r2SCAN+SOC gives a bromine substitutional on tellurium (BrTe) in a sheet of ZrTe (1 in 18) (remark: doubtful: it includes the strain energy of another functional's geometry) a substitution energy E_sub of 0.50 eV.
r2SCAN meta-GGA predicts that the neutral cobalt vacancy (VCo) in HfTiIr2Co2Zn2 (space group P-4m2) (32-atom cell, from the pure elements) has an E_f of 0.99 eV.
r2SCAN meta-GGA gives the ScSe (11-20) surface (space group P-6m2) (5.4 Å film) an E_surf of 0.88 J/m².
HSE06 hybrid DFT gives N substituting for C (site 1 of 4) in Si2C (space group Cm) (1 in 12) a density of states N(E) averaged over approximately EF ± 0.4 eV of 0.117 states/eV per atom.
r2SCAN meta-GGA gives the CrB-type VB (100) surface (6.0 Å film) a WF of 4.22 eV.
HISS predicts that the Fr2HgF2Cl2 (100) surface (space group I4/mmm) (12.4 Å film) has a calculated direct band gap of 4.562 eV.
HSE12 predicts that a neutral Se vacancy in a sheet of Sn3S4Se2 (36-atom cell) (remark: doubtful) has an electron affinity χ of 4.87 eV.
GGA-PBEsol gives the Y3Se2 (11-20) surface (space group R-3m) (5.8 Å film) a WF of 2.95 eV.
HSE06 hybrid DFT gives the (010) surface of Al5As3Sb2 (space group Imm2) (10.4 Å film) an E_surf of 0.65 J/m².
DFT-LDA gives CaYAgAl (space group F-43m) a density of states N(E) averaged over approximately EF ± 0.4 eV of 0.619 states/eV per atom.
HSE12s predicts that the neutral indium vacancy (VIn) (next to 2 In and 8 La) in La5In3 (space group C2/c) (32-atom cell) has a density of states N(E) averaged over approximately EF ± 0.4 eV of 0.907 states/eV per atom.
PET-OMat-S (machine-learned potential) gives Rh5Co (space group P-3m1) (remark: without LO-TO splitting) a highest phonon wavenumber at q = 0 (without LO–TO splitting) of 249 1/cm.
HSE06 hybrid DFT gives LaScVAsO8 (space group I-4m2) a heat of formation of -2.76 eV atom⁻¹.
r2SCAN+rVV10 predicts that the GaAl3N2P2 (11-20) surface (space group P3m1) (3.5 Å film) has an ionization energy of 6.05 eV.
HSE06 hybrid DFT predicts that Zn substituting for Mg in MgCdSSe (space group P4/mmm) (1 in 8) has a density of states N(E) averaged over approximately EF ± 0.4 eV of 0.020 states/eV per atom.
GGA-PBEsol gives the SrAuSn2 (001) surface (space group Cmcm) (7.0 Å film) (remark: doubtful) a density of states N(E) averaged over approximately EF ± 0.2 eV of 0.531 states/eV per atom.